| Compound | Case | Method | Remark | Energy relative to the bulk rutile (P42/mnm) phase without strain [meV per cation] | Energy of the equally strained crystal that it was cut from relative to the bulk rutile (P42/mnm) phase without strain [meV per cation] |
|---|---|---|---|---|---|
| freestanding (101)-oriented rutile TiO2 (P42/mnm) film 6 cation layers thick | pristine surfaces, ε_biaxial = +2% | one-shot HSE06 on r²SCAN+rVV10 orbitals and geometries | not checked against measurements; these methods wrongly put other TiO2 phases below rutile | 313.3 | 34.0 |